| formula | symmetry | functional | electronic density of states at the Fermi level N(EF) [per eV per atom] |
|---|---|---|---|
| intermetallic LaYAl4 | #216 | r2SCAN | 0.81 |
| Y4Bi2AsTe | #10 | r2SCAN+rVV10 | 0.26 |